First-principles data

Compound, Space group, Theory, Bulk modulus [GPa]
SrCa2Al intermetallic, P4/mmm, LDA, 26